Computed values

Calculations on the band of the bend of OH bonded to Si (the lower in wavenumber of 2 such; 2 modes per cell) at the reacting site after the step O-H* + SiMe3(OMe) → O-SiMe2(OMe)* + CH4 on amorphous SiO₂ surface carrying 4.1 × 10¹⁴ OH/cm² (cell area 1.5 nm²) with r2SCAN+rVV10 (remark: not checked against measurements; one small patch, and a learned potential made the glass; the product may have lower forms) yield an infrared intensity (per cell, field normal to the surface) of 20 km/mol.